{"compound": "RbKTl2Br3Cl", "space_group": "Pm", "method": "GGA-PBEsol", "average electronic part of the relative permittivity": 3.478, "n_avg (long-wavelength limit, mean over directions)": 1.865}
{"compound": "Rb2MgZnSTe2", "space_group": "Cm, no. 8", "method": "r²SCAN", "remark": "without LO-TO splitting", "highest optical phonon frequency at Γ [cm^-1]": 390}
{"compound": "AgAl3As2Te2", "space_group": "P-4m2", "method": "PET-MAD-S 1.6 (machine-learned potential)", "lowest zone-center optical phonon frequency (negative if imaginary) [cm^-1]": 34.45, "directionally averaged lattice thermal conductivity κL at room temperature [W/(m·K)]": 3.463, "κph(300 K) perpendicular to the c axis [W/(m·K)]": 4.461, "phonon thermal conductivity along the c-axis at room temperature [W/(m·K)]": 1.468, "average κL at room temperature (isotopically pure) [W/(m·K)]": 3.491}
{"compound": "BeCdSn2SbAs3", "space_group": "Cm, no. 8", "system": "biaxially strained by -3.6% in the (001) plane", "method": "SevenNet-0 (machine-learned potential)", "remark": "without LO-TO splitting", "highest optical phonon frequency at Γ [cm^-1]": 435}
{"compound": "Ba2BeN2", "space_group": "I4/mmm, no. 139", "system": "+0.75% uniaxial strain parallel to [100]", "method": "GGA-PBEsol", "atomic volume [Å3/atom]": 20}
{"compound": "ordered CaCu2Te1.5Se0.5", "space_group": "Cm, no. 8", "system": "6 GPa", "method": "HSE", "lowest zone-center optical phonon frequency (negative if imaginary) [cm^-1]": 40.98}
{"compound": "ordered Cd0.4Zn0.6S0.2Se0.8", "space_group": "R3m, no. 160", "system": "biaxially strained by -1.5% in the (11-20) plane", "method": "HSE", "calculated Eg^dir [eV]": 1.841, "energy difference ΔE with respect to the unstrained lattice [meV per atom]": 3.625, "average in-plane stress (tensile positive) [GPa]": -1.570}
{"compound": "CsGeSbI6", "space_group": "P312, no. 149", "method": "mTASK", "remark": "doubtful", "average electron effective mass [m_0]": 3.28}
{"compound": "Ba2MgBi2", "space_group": "Cmc21", "method": "vdW-DF-cx", "remark": "doubtful: it includes the strain energy of another functional's geometry", "ΔEf [eV per atom]": -0.9}
{"compound": "SrCaAuSb", "space_group": "F-43m, no. 216", "method": "DFT-LDA", "lowest zone-center optical phonon frequency (negative if imaginary) [cm^-1]": 47.67}
{"compound": "NaIrS2", "space_group": "R-3m, no. 166", "method": "GGA-PBEsol", "atomic volume [Å3/atom]": 18}
{"compound": "CaIrSn", "space_group": "P4/nmm, no. 129", "method": "rev-vdW-DF2", "atomic volume [Å3/atom]": 24}
{"compound": "Sr2CrTaO6", "space_group": "I4/m, no. 87", "method": "HSE", "remark": "not the ground state", "atomic volume [Å3/atom]": 12}
{"compound": "Cd2InSbO6", "space_group": "R3, no. 146", "method": "PET-OMat-S (machine-learned potential)", "incompressibility [GPa]": 138}
{"compound": "TiCoAl", "space_group": "I4mm", "method": "GGA-PBEsol", "lowest zone-center optical phonon frequency (negative if imaginary) [cm^-1]": 192.7, "phonon-limited in-plane resistivity ρab at room temperature [uOhm cm]": 43.77, "phonon-limited electrical resistivity ρc at room temperature [uOhm cm]": 31.83, "λ": 0.469, "electron MFP at room temperature [nm]": 3.824}
{"compound": "ordered LaSn0.25Ge0.75", "space_group": "Cm, no. 8", "system": "-3% (010) biaxial strain, out-of-plane dimension fixed", "method": "r²SCAN", "lowest zone-center optical phonon frequency (negative if imaginary) [cm^-1]": 64.90}
{"compound": "V3Nb", "space_group": "P4/mmm, no. 123", "method": "GGA-PBEsol", "N(E) within ~0.2 eV of EF [states/eV per atom]": 1.749, "mean magnitude of the group velocity on the Fermi surface [10⁵ m/s]": 3.480, "free-carrier plasma energy averaged over all directions [eV]": 7.551, "unscreened plasma energy in the basal plane [eV]": 7.516, "c-axis unscreened plasma energy [eV]": 7.622, "directionally averaged resistivity–mean free path product [10⁻¹⁶ Ω m²]": 3.860}
{"compound": "CaHfIrAl", "space_group": "F-43m", "method": "OFR2", "calculated Eg^dir [eV]": 1.722}
{"compound": "SnZnSe2", "space_group": "Pmmn, no. 59", "method": "sX-LDA", "calculated E_gap [eV]": 0.3}
{"compound": "BaS2", "space_group": "Immm, no. 71", "system": "biaxially strained by +3.6% in the (010) plane", "method": "r²SCAN", "energy difference ΔE with respect to the unstrained lattice [meV per atom]": 13.43, "average in-plane stress (tensile positive) [GPa]": 1.873}
{"compound": "tetragonal SiS2", "space_group": "I-42d, no. 122", "system": "biaxially strained by -0.8% in the (110) plane", "method": "SOGGA11", "energy difference ΔE with respect to the unstrained lattice [meV per atom]": 0.772, "average in-plane stress (tensile positive) [GPa]": -0.394}
{"compound": "PdAuIn2", "space_group": "P-3m1, no. 164", "system": "+3% (0001) biaxial strain, out-of-plane dimension fixed", "method": "GGA-PBEsol", "lowest zone-center optical phonon frequency (negative if imaginary) [cm^-1]": 77.13}
{"compound": "Cd3HgZn2Te6", "space_group": "P3m1, no. 156", "method": "Stillinger-Weber (force field)", "C44 [GPa]": 15.60, "Poisson's ratio from the Hill-averaged bulk and shear moduli": 0.321, "speed of sound (longitudinal, polycrystalline) [km s⁻¹]": 3.399, "S-wave velocity of the polycrystalline material [km s⁻¹]": 1.746, "elastic Debye temperature θD [K]": 183.5}
{"compound": "KRb3BrCl3F4", "space_group": "Amm2, no. 38", "method": "GGA-PBEsol", "remark": "doubtful", "mh* (harmonic average over directions) [m_0]": 2.897}
{"compound": "Fr4BiAsP4", "space_group": "Fmm2", "method": "r²SCAN", "atomic volume [Å3/atom]": 42}
{"compound": "HfGaSi", "space_group": "Imma, no. 74", "method": "GGA-PBEsol", "lowest zone-center optical phonon frequency (negative if imaginary) [cm^-1]": 33.17}
{"compound": "Sr5N2S2", "space_group": "C2/m, no. 12", "method": "HSE", "mh* (harmonic average over directions) [m_0]": 2.154, "Voigt–Reuss–Hill shear modulus [GPa]": 26.56, "Young's modulus (Voigt–Reuss–Hill average) [GPa]": 68.12, "Poisson's ratio from the Hill-averaged bulk and shear moduli": 0.282, "speed of sound (longitudinal, polycrystalline) [km s⁻¹]": 4.737, "S-wave velocity of the polycrystalline material [km s⁻¹]": 2.609}
{"compound": "RbCsAg3AuAs2", "space_group": "Cm, no. 8", "method": "HSE", "average electron effective mass [m_0]": 0.30}
{"compound": "NaTaF6", "space_group": "Fm-3m, no. 225", "method": "GGA-PBEsol", "remark": "doubtful", "mh* (harmonic average over directions) [m_0]": 5.620}
{"compound": "Ag2HgSiSSe3", "space_group": "Cm, no. 8", "method": "PET-MAD-S 1.6 (machine-learned potential)", "incompressibility [GPa]": 46}
{"compound": "CdMg2S3", "space_group": "I-4m2, no. 119", "method": "DFT-LDA", "Voigt–Reuss–Hill shear modulus [GPa]": 18.53, "Young's modulus (Voigt–Reuss–Hill average) [GPa]": 50.69, "C11 [GPa]": 96.14, "C12 [GPa]": 40.45, "C13 [GPa]": 57.02}
{"compound": "BN", "space_group": "F-43m, no. 216", "system": "biaxially strained by +0.8% in the (110) plane", "method": "GGA-PBEsol", "energy difference ΔE with respect to the unstrained lattice [meV per atom]": 2.295, "average in-plane stress (tensile positive) [GPa]": 7.953}